* trirutile V2WO6, W-site Mn (Mn_W), site fraction 1/4: HSE06 M_tot per cell 17 μ_B, maximum site-projected spin moment 3.734 μ_B
* SnCuAuAg (space group P3m1, no. 156), (11-20)-oriented surface, thickness t = 4.2 Å: PET-OMat-S (machine-learned potential) specific surface energy 0.68 J m-2
* Al2CuAu4Mg (space group R-3m, no. 166), (10-10)-oriented surface, thickness t = 3.9 Å: r²SCAN computed Eg 0.00 eV
* HfNb11 (space group Cmmm), (010) surface, 20.9 Å film: r2SCAN+SOC vacuum work function 4.60 eV
* Ga2In2P3As (space group P3m1, no. 156), (11-20)-oriented surface, thickness t = 4.0 Å: HSE06 computed direct band gap 2.684 eV
* CuScBaTe3 (space group P21/m, no. 11), Te-site Se (Se_Te) (next to 3 Sc), site fraction 1/18: HSE06 computed largest energy gap near the Fermi level 0.848 eV, computed HOMO-LUMO energy gap ΔEHL 0.848 eV
* MgZrNb2O8 (space group P2), Y substituting for Zr, 1 in 4: PBEsol M_tot per cell 0.997 μ_B, maximum site-projected spin moment 0.091 μ_B
* AlGaSrSe4 (space group P4/nbm, no. 125), (101)-oriented surface, thickness t = 7.2 Å: HSE12 VBM depth below vacuum 6.49 eV
* TiIn2O5 (space group Cmcm, no. 63), neutral vacancy on the O sublattice (V_O) (4-fold site), 32-atom cell, chemical potentials of the pure elements: TM (remark: doubtful: it includes the strain energy of another functional's geometry) E_form 4.00 eV
* Sn3Zr2S3Se7 (space group Cm, no. 8): rVV10 density of states within about 0.4 eV of the Fermi energy 0.278 states/eV per atom
* NiCo3Mn4 (space group P4/mmm, no. 123), (110)-oriented surface, thickness t = 10.0 Å: r²SCAN computed Eg 0.00 eV
* Mg2HgCd3O6 (space group P1, no. 1): PBEsol electron band mass 0.14 mₑ
* Ba4SiGe (space group R-3m, no. 166), (10-10)-oriented surface, thickness t = 9.6 Å: PET-MAD-S 1.6 (machine-learned potential) specific surface energy 0.43 J m-2
* BiKO2 (space group C2/c, no. 15), (100)-oriented surface, thickness t = 15.9 Å: PBEsol electron affinity χ 3.48 eV
* Zn3K2O4 (space group C2/c, no. 15), O-site N (N_O) (site 1 of 2), site fraction 1/16: r²SCAN substitutional energy 4.59 eV
* CuAg4 (space group I4/mmm, no. 139), neutral Cu-on-Ag antisite (Cu_Ag) (next to 8 Ag and 4 Cu), Cu-rich environment, 25 atoms per supercell: r2SCAN+SOC E_form 0.29 eV